Calculated properties

| Formula | Symmetry | System | Method | Remark | Result | observed |
|---|---|---|---|---|---|---|
| NaRhSe2 | No. 160 | - | DFT-PBEsol | doubtful | average ε_∞ 15.59; direction-averaged lattice contribution to the thermal conductivity at 300 K 4.772 W/(m K); κ_ph(300 K) perpendicular to the c axis 6.504 W/(m K); c-axis lattice thermal conductivity at 300 K 1.310 W/(m K); average κ_L at 300 K (isotopically pure) 4.819 W/(m K); orientationally averaged refractive index in the long-wavelength limit 3.948 | - |
| BaSn2O3 | No. 15 | - | r2SCAN+D3(BJ)-ATM | - | average ε_∞ 5.399; orientationally averaged refractive index in the long-wavelength limit 2.324 | - |
| BeHgZn2Te4 | No. 82 | - | DFT-PBEsol | doubtful | average ε_∞ 9.895; direction-averaged lattice contribution to the thermal conductivity at 300 K 3.699 W/(m K); κ_ph(300 K) perpendicular to the c axis 3.974 W/(m K); c-axis lattice thermal conductivity at 300 K 3.151 W/(m K); average κ_L at 300 K (isotopically pure) 3.767 W/(m K); orientationally averaged refractive index in the long-wavelength limit 3.146 | - |
| LiTiPdIn | No. 216 | - | DFT-PBEsol | doubtful | average ε_∞ 24.97; direction-averaged lattice contribution to the thermal conductivity at 300 K 9.635 W/(m K); average κ_L at 300 K (isotopically pure) 9.869 W/(m K); orientationally averaged refractive index in the long-wavelength limit 4.997 | - |
| LuIn3C6N12 | No. 146 | - | DFT-PBEsol | - | average ε_∞ 4.120; orientationally averaged refractive index in the long-wavelength limit 2.030; optical anisotropy Δn (n_e − n_o) 0.625 | - |
| CsScSe2 | C2/c | - | DFT-r2SCAN | - | average ε_∞ 3.685; orientationally averaged refractive index in the long-wavelength limit 1.920 | - |
| BeCd2Te3 | Cc | - | DFT-r2SCAN | - | average ε_∞ 7.445; orientationally averaged refractive index in the long-wavelength limit 2.729 | - |
| LiN3 | No. 12 | - | DFT-PBEsol | - | average ε_∞ 2.923; orientationally averaged refractive index in the long-wavelength limit 1.710 | - |
| Cs2SnBrCl3I2 | No. 42 | +3% biaxial strain in the (100) plane, other dimensions held | DFT-PBEsol | doubtful | average ε_∞ 3.514; orientationally averaged refractive index in the long-wavelength limit 1.875 | - |
| Ag4Zn2Si2Se3S5 | No. 1 | - | DFT-r2SCAN | - | average ε_∞ 6.187; orientationally averaged refractive index in the long-wavelength limit 2.487 | - |
| K2AuCuTe2 | C2/m | - | DFT (LDA) | doubtful | average ε_∞ 7.016; orientationally averaged refractive index in the long-wavelength limit 2.649 | - |
| Ba2AlTaO6 | P4/mmm | - | DFT-PBEsol | doubtful | average ε_∞ 4.985; orientationally averaged refractive index in the long-wavelength limit 2.233 | - |
| ZnAu2SiS4 | No. 31 | - | DFT-r2SCAN | - | average ε_∞ 6.800; orientationally averaged refractive index in the long-wavelength limit 2.608 | - |
| Be3Zn3S5Se | P3m1 | +1% biaxial strain in the (0001) plane | r2SCAN+D3(BJ) | - | average ε_∞ 5.298; orientationally averaged refractive index in the long-wavelength limit 2.302; optical anisotropy Δn (n_e − n_o) 0.017 | - |
| CdAlInO4 | No. 74 | - | DFT-r2SCAN | - | average ε_∞ 3.981; orientationally averaged refractive index in the long-wavelength limit 1.995 | - |
| MgTe | Fm-3m | at 0.5 GPa | DFT-PBEsol | - | average ε_∞ 9.103; direction-averaged lattice contribution to the thermal conductivity at 300 K 6.066 W/(m K); average κ_L at 300 K (isotopically pure) 6.199 W/(m K); orientationally averaged refractive index in the long-wavelength limit 3.017; optical anisotropy Δn (n_e − n_o) 0.000 | - |
| SrB2PtO6 | No. 148 | at 8 GPa | HLE16 | - | average ε_∞ 4.356; orientationally averaged refractive index in the long-wavelength limit 2.087; optical anisotropy Δn (n_e − n_o) -0.508 | - |
| Au3TlTiS4 | No. 215 | - | DFT-PBEsol | - | average ε_∞ 8.981; orientationally averaged refractive index in the long-wavelength limit 2.997; optical anisotropy Δn (n_e − n_o) 0.000 | - |
| K2AlH5 | No. 123 | - | HLE16 | - | average ε_∞ 2.505; orientationally averaged refractive index in the long-wavelength limit 1.583; optical anisotropy Δn (n_e − n_o) 0.120 | - |
| SrPb4Se2S3 | No. 71 | - | DFT-PBEsol | doubtful | average ε_∞ 14.18; orientationally averaged refractive index in the long-wavelength limit 3.766 | - |
| CsRb5OTe2 | No. 8 | - | DFT-PBEsol | - | average ε_∞ 4.292; orientationally averaged refractive index in the long-wavelength limit 2.072 | - |
| RbMgH2Cl | No. 123 | - | DFT-r2SCAN | - | average ε_∞ 3.139; orientationally averaged refractive index in the long-wavelength limit 1.772; optical anisotropy Δn (n_e − n_o) -0.039 | - |
| NaTlZnS2 | C2/m | on the lattice of NaTlCdS2 | DFT-PBEsol | doubtful | average ε_∞ 6.147; orientationally averaged refractive index in the long-wavelength limit 2.479 | - |
| CaC2-type BaO2 | - | +3.6% shear strain between [001] and [110] | DFT (LDA) | - | average ε_∞ 3.636; orientationally averaged refractive index in the long-wavelength limit 1.907 | unstrained BaO2 (I4/mmm): refractive index 1.775 (at 589 nm, middle principal value) |